1. Zr on CdTe(001): r2SCAN interface energy -0.31 J/m²
2. Cr3Si on Ga2AsP(001): r2SCAN interface energy 2.18 J/m²
3. TaAl3/AlGaN2(0001) stack: r2SCAN interface energy 1.29 J/m²
4. CaMg2 on GaN(000-1): r2SCAN interface energy 0.63 J/m²
5. LaSn3/AlGaSb2(001) stack: r2SCAN interface energy 0.21 J/m²
6. Ru2Si on AlP(001): r2SCAN interface energy 1.25 J/m²
7. CoSi on Si(001), with segregated N: r2SCAN interface energy 1.28 J/m²
8. TiAl3/AlN(0001) stack: r2SCAN interface energy 1.77 J/m²
9. ScNi/AlN(10-10) stack: r2SCAN interface energy 1.06 J/m²
10. Mo3Ga/Si(110) stack: r2SCAN interface energy 1.04 J/m²
11. Zr3Au/GaN(000-1) stack: r2SCAN interface energy -0.95 J/m²
12. NiP3/AlGaAs2(001) stack: r2SCAN interface energy 0.82 J/m²
13. V5Si3/Ge(001) stack: r2SCAN interface energy 1.53 J/m²
14. V2H/GaN(000-1) stack: r2SCAN interface energy -0.31 J/m²
15. IrGe/6H-SiC(0001) stack: r2SCAN interface energy 1.21 J/m²
16. Bi/H-terminated diamond(111) stack: r2SCAN interface energy -0.62 J/m²
17. Pd2As/3C-SiC(001) stack: r2SCAN interface energy 0.82 J/m²
18. Ga/ZnTe(001) stack: r2SCAN interface energy 0.45 J/m²
19. Ba/CdS(000-1) stack: r2SCAN interface energy -4.83 J/m²
20. HfGa2/Si(110) stack: r2SCAN interface energy 0.71 J/m²
21. Zr5Si3/Si(111) stack, with segregated P: r2SCAN interface energy 0.20 J/m²
22. HfC/H-terminated diamond(001) stack: r2SCAN interface energy 1.91 J/m²
23. Er2Pt/Si(001) stack: r2SCAN interface energy 0.19 J/m²
24. Ti3Ir/Si(111) stack: r2SCAN interface energy -0.11 J/m²
25. InBi/6H-SiC(000-1) stack: r2SCAN interface energy 1.84 J/m²
26. BePd/diamond(110) stack: r2SCAN interface energy 4.31 J/m²
27. Re on 3C-SiC(110): r2SCAN interface energy 2.65 J/m²
28. Mo3Si on AlSb(001): r2SCAN interface energy 1.83 J/m²
29. Zr2Ga/Si(110) stack: r2SCAN interface energy -0.08 J/m²
30. Sb/ZnS(110) stack: r2SCAN interface energy 0.65 J/m²
31. PdCoO2/4H-SiC(000-1) stack: r2SCAN interface energy -4.16 J/m²
32. Pd/α-Ga2O3(0001) stack: r2SCAN interface energy 1.62 J/m²